Calculated properties

HSE06 predicts that AuO6ScSr2 (Fm-3m) (remark: doubtful) has a directionally averaged hole effective mass (harmonic mean) of 2.416 m₀.
r2SCAN gives Al2C2Sr (P-3m1) a directionally averaged hole effective mass (harmonic mean) of 0.458 m₀, a G_Hill of 108.4 GPa, a Hill-averaged Young's modulus of 251.1 GPa, an elastic stiffness coefficient c11 of 275.6 GPa and an elastic stiffness coefficient c12 of 45.62 GPa.
r2SCAN predicts that S4Te3Zn7 (R3m) has a directionally averaged hole effective mass (harmonic mean) of 0.313 m₀.
SG4 gives BeS2Zn (I-42d) a directionally averaged hole effective mass (harmonic mean) of 0.601 m₀, a G_Hill of 46.92 GPa, a Hill-averaged Young's modulus of 119.5 GPa, an elastic stiffness coefficient c11 of 132.2 GPa and an elastic stiffness coefficient c12 of 67.73 GPa.
r²SCAN+SOC gives ordered Cd0.2Zn0.8S (R3m) a directionally averaged hole effective mass (harmonic mean) of 0.615 m₀.
TPSS gives ScGa2AlN4 (Cmmm) (remark: doubtful) a directionally averaged hole effective mass (harmonic mean) of 0.661 m₀.
PBEsol gives Li4Ta3NbO12 (Im-3m) (remark: doubtful) a directionally averaged hole effective mass (harmonic mean) of 1.636 m₀.
mTASK gives RbBeSb (P-6m2) (remark: doubtful) a directionally averaged hole effective mass (harmonic mean) of 0.283 m₀.
PBEsol predicts that InN4Sc2Y (R3m) (remark: doubtful) has a directionally averaged hole effective mass (harmonic mean) of 0.402 m₀.
r²SCAN+D3(BJ) predicts that ordered Mg0.5Cd0.5Te0.75S0.25 (Cm) has a directionally averaged hole effective mass (harmonic mean) of 0.391 m₀.
TASK gives Mo3SSe4Te (Cm) a directionally averaged hole effective mass (harmonic mean) of 0.912 m₀.
SCAN+rVV10 predicts that B2CdO6Si (R-3) has a directionally averaged hole effective mass (harmonic mean) of 1.648 m₀.
TASK predicts that GeNa2O6Te (R-3) has a directionally averaged hole effective mass (harmonic mean) of 2.013 m₀.
r2SCAN gives GeHfMgO5 (Cmc21) (remark: doubtful) a directionally averaged hole effective mass (harmonic mean) of 2.816 m₀.
LDA gives CdGeNa2S3Se (Cm) a directionally averaged hole effective mass (harmonic mean) of 0.919 m₀.
PBEsol predicts that BeCd2Te4Zn (I-4) has a directionally averaged hole effective mass (harmonic mean) of 0.218 m₀, a G_Hill of 21.02 GPa, a Hill-averaged Young's modulus of 54.98 GPa, an elastic stiffness coefficient c11 of 67.37 GPa and an elastic stiffness coefficient c12 of 39.03 GPa.